[PBEsol] B₄C₃Fe₄Y₃ (space group I4/mmm), fluorine replacing boron (F_B) (site 1 of 2), 12.5% F doping: a-axis lattice constant = 3.463 angstrom, lattice parameter c = 27.45 angstrom, mean dopant–nearest-neighbour distance = 2.163 angstrom, volume change per atom = 2.912 %